Computed values

Within HSE, Sb substituting for the Si of a Si dangling bond with three N back-bonds near the interface of Si3N4 on the polar faces of GaN (1.0 Å into the amorphous Si3N4 from interface 2, the N face, (000-1), of GaN against Si3N4) (remark: one site in one model) is found to have a net spin moment, q = -2 of 0.00 Bohr magnetons, a length of the shortest bond formed by the Sb atom, with N, charge state -2 of 2.128 angstrom and an atomic charge of Sb in the intrinsic atomic orbital basis, charge state -2 of 0.51 e.

Within r²SCAN, an O atom (bonded to 3 In and 1 Zn; 3.31 Å from the defect) at an O vacancy holding two H (charge 0; as two H on metals; the missing O was bonded to 2 In and 2 Zn; nearest metals Zn at 2.0 Å, In at 2.1 Å, Zn at 2.5 Å, In at 2.7 Å and In at 3.4 Å) in amorphous In-Zn-O with In:Zn = 1:1 (remark: such values missed their lab check; a learned potential made the glass; the structure isn't a minimum in HSE06) is found to have a ¹⁷O quadrupole coupling constant (C_Q) of -2.04 MHz and an electric field gradient asymmetry parameter of 0.78.